{"compound": "an isolated pair of neutral S and Ru atoms", "system": "lowest electronic state found, spin-unrestricted", "method": "scalar-relativistic r²SCAN", "net number of unpaired spins (0.25 Å apart)": 2, "net number of unpaired spins (0.35 Å apart)": 2, "net number of unpaired spins (0.4 Å apart)": 2, "net number of unpaired spins (0.45 Å apart)": 2, "net number of unpaired spins (0.5 Å apart)": 2, "net number of unpaired spins (0.6 Å apart)": 0.00}
{"compound": "aqueous oxidation of the Ge-H bond of GeH(GeH3)2-H (a cluster model of germanium) by H2O2 with NH3", "system": "one-step oxidation by 1 molar preassociated etchant with 3 added explicit waters", "method": "ωB97M-V/SMD//B3LYP-D4", "remark": "this method missed its lab check", "Gibbs energy of the reactant complex relative to the separated reactants (25 °C) [kJ/mol]": 23.3, "Gibbs energy of the product complex relative to the separated reactants (25 °C) [kJ/mol]": -333.4}
{"compound": "gas-phase reaction SiH2Br2 → SiH2Br + Br", "method": "r²SCAN-D4//PBE0-D3(BJ)", "bond dissociation enthalpy at 298 K [kJ/mol]": 373.9}
{"compound": "short-circuited metal-ferroelectric-metal capacitor of P4mm PbTiO₃(001) with RuO₂-terminated SrRuO₃(001) as the metal", "system": "17 cation planes thick, ending in PbO, cubic perovskite SrRuO3 strained to fit the film, abrupt single-domain model, with Sr in place of all the outermost cations at its top interface", "method": "TASK on r²SCAN+rVV10 geometries", "remark": "not checked against measurements; carriers spilled into the film in r2SCAN+rVV10, so barriers and fields reflect a pinned band edge, not the interface; sensitive to spin; a band edge is near the Fermi level in r2SCAN+rVV10, so carriers may spill into the film", "difference between the polarities in the two interfaces' mean electron barrier (polarized up minus down) [eV]": -0.54}
{"compound": "Σ = 13 (320) symmetrical tilt boundary about [001] in b.c.c. tantalum", "method": "RPBE", "remark": "the same calculation in r2SCAN missed its lab check", "grain boundary energy [J/m²]": 1.173}
{"compound": "W single atom on pristine 1H-phase WSe₂ monolayer, free-standing", "method": "HSE06+rVV10 on r²SCAN+rVV10 geometries", "remark": "not checked against measurements; assumes that the spin changes freely; a lower state that displaces an atom of the sheet isn't counted", "barrier to pass through the sheet from its deepest site [eV]": 2.52}
{"compound": "gaseous MgEt2", "system": "name: diethylmagnesium", "method": "ωB97X-D3(BJ)", "Hirshfeld charge on the Mg atom [e]": 0.65, "Hirshfeld charge on each ethyl ligand [e]": -0.32}
{"compound": "free-standing monolayer phosphorene with an Cl adatom", "method": "HSE06", "remark": "such sites, shapes and spins missed their lab check", "net spin moment (charge +1) [μB]": 0.0, "distance from the Cl atom to its nearest neighbour, P (charge +1) [Å]": 2.02, "height of the Cl atom above the sheet's outer atomic plane (charge +1) [Å]": 1.74, "Bader charge of the Cl atom (charge +1) [e]": -0.55, "net spin moment (charge 0) [μB]": 1, "distance from the Cl atom to its nearest neighbour, P (charge 0) [Å]": 2.19}